DFT results

formula, symmetry, system, theory, remark, result
InP, F4̄3m, "ordered alloy with sulfur at a site fraction x = 1/8 on the phosphorus sublattice, neutral In₈P₇S supercell, space group F4̄3m, uniaxial tension along [111], all other stress components relaxed", DFT (r2SCAN), -, In-S bond length (most elongated bond of this type) under a tensile strain of 12.5% 2.994 Å; In-S bond length (most elongated bond of this type) under a tensile strain of 13.8% 3.212 Å; In-S bond length (most elongated bond of this type) under a tensile strain of 14.4% 3.314 Å; In-S bond length (most elongated bond of this type) under a tensile strain of 14.7% 3.417 Å; In-S bond length (most elongated bond of this type) under a tensile strain of 15% 3.710 Å
amorphous ternary oxide containing indium and gallium in a mole ratio of 2 to 1, -, "Ga atom (neighbours O at 1.83, 1.85 and 1.87 Å; nearest metal In at 3.09 Å; 1.83 Å from the defect) with the most spin in its sphere at an O vacancy (charge +1; the missing O was bonded to 2 In and 1 Ga; nearest metals Ga at 1.8 Å, In at 2.1 Å, In at 2.3 Å, In at 3.2 Å and Ga at 3.3 Å)", DFT (r2SCAN), not checked against measurements; a learned potential made the glass; the structure isn't a minimum in HSE06; it may ionize in a larger cell; this method's Ga and In couplings were 30 to 70% too small in two measured radicals; the isotropic part lacks core polarization; this form is never the stable one in HSE06, A_iso(⁶⁹Ga) 1485 MHz; ⁶⁹Ga hyperfine tensor principal component with the smallest absolute value 1443 MHz; principal value of A(⁶⁹Ga) with the second-largest magnitude 1446 MHz; ⁶⁹Ga HFC tensor principal value of greatest magnitude 1567 MHz
"rearranged form of fluorinated α-Al2O3(1-102), with terminal F and bridging F, after adsorbing 3.3 HF per nm²", -, "removal of one surface atom as H2O(g), A = 1.22 nm² per surface cell", RPBE//r2SCAN+rVV10, "not checked against measurements; a rebuilt layer, which a real surface needn't reach; an upper bound", "lowest-energy removal cost among the sites examined, any ligands taken off the surface 1.94 eV"
rhombohedral BaTiO₃, -, Mg-on-Ti substitution (Mg(Ti)), DD-RSH-CAM, -, distance between Mg and its nearest neighbor O in the +1 charge state 1.91 Å; displacement of Mg from the lattice site in charge state +1 0.45 Å; distance between Mg and its nearest neighbor O in the 0 charge state 2.00 Å; displacement of Mg from the lattice site in charge state 0 0.30 Å; distance between Mg and its nearest neighbor O in the -2 charge state 2.12 Å; displacement of Mg from the lattice site in charge state -2 0.11 Å
the transition state of the gas-phase ligand exchange RhCl3 + GeH4 → RhHCl2 + GeH3Cl, -, "singlet path, step 2 of 2", ωB97X-D3(BJ), -, Ge–Cl distance (bond formed in the reaction) 2.50 Å; Mayer bond order of the Ge–Cl bond formed in the reaction 0.41
Ta₄N₅, I4/m, "Fe-on-N substitution (Fe(N)), lowest-energy inequivalent site", DFT (r2SCAN), not checked against measurements, solution energy of Fe relative to bulk Fe and N₂ 3.39 eV
ordered Hf₀.₅Zr₀.₅O₂, Pc, "H at an interstitial site complexed with a Sc-on-Hf substitution (Hᵢ–Sc(Hf)), alloy with ordered site occupancies, energetically preferred defect structure taken separately for each charge", DFT (r2SCAN), the supercell may bias an open shell's anisotropy; not checked against measurements, "dE_f/dε_∥ ((001) biaxial strain, tension positive, charge state +1, EF = E_VBM) -2 meV/%; dE^f/dε under [100] uniaxial tension, charge state +1, EF = EV 7 meV/%"
Sn at the Σ13(431)[1̄11] symmetric tilt GB in bcc Mo, -, "substitutional (Mo replaced), solute loading 0.99 atoms per nm²", DFT (r2SCAN), -, "shortest tin-molybdenum distance 2.79 Å; Bader charge qB of the Sn impurity -0.13 e; Δδn (normal expansion, relative to clean GB) 0.03 Å"
amorphous In-Ga-Zn-O (In:Ga:Zn = 2:1:2), -, "O atom (bonded to 4 Zn; 3.50 Å from the defect) at an O vacancy holding one H (charge +1; as H on metal; the missing O was bonded to 1 Ga and 3 Zn; nearest metals Zn at 2.0 Å, Zn at 2.2 Å, Ga at 2.3 Å, Zn at 2.7 Å and Zn at 3.3 Å)", DFT (r2SCAN), such values missed their lab check; a learned potential made the glass, nuclear quadrupole coupling constant C_Q of ¹⁷O -2.06 MHz; quadrupolar asymmetry 0.40
"freestanding Hf₀.₅Zr₀.₅O₂ membrane with (001) faces and 6 cation layers, derived from the monoclinic P21/c polymorph", -, "Hf and Zr alternating by plane, 2×1 in-plane cell, bare surfaces, substitutional Ba on Hf (1) and O vacancies (1) per 53 Å² cell, dopants in the outermost cation layer at the face with the lower undoped vacuum level", PBEsol on r2SCAN+rVV10 geometries, not checked against measurements; includes a lasting rearrangement of the host, Ba solution energy with rock-salt BaO as the Ba source and monoclinic HfO₂ as the sink -1.791 eV per Ba; change in vacuum level difference upon doping (initially higher-E_vac face minus initially lower-E_vac face) 1.72 eV
GaAs(110) clean surface, -, "reaction In(CH3)3(g) → In(CH3)2* + CH3* (dissociative adsorption; In(CH3)2 goes to the As atom and CH3 to the Ga atom) at two top atoms that face each other across a trough (bare Ga and bare As), lateral cell area of 1.35 nm²", r2SCAN+rVV10, -, "r(In-As), bond formed, in the product geometry 2.70 Å; r(C-Ga), bond formed, in the product geometry 2.02 Å"
amorphous In-Ga-Zn-O (In:Ga:Zn = 1:2:1), -, "O atom (bonded to 3 Ga and 1 Zn at 1.86 to 2.24 Å), quenched structure 7, no defects", HSE06 on r2SCAN geometries, such values missed their lab check; a learned potential made the glass, nuclear quadrupole coupling constant C_Q of ¹⁷O 3.47 MHz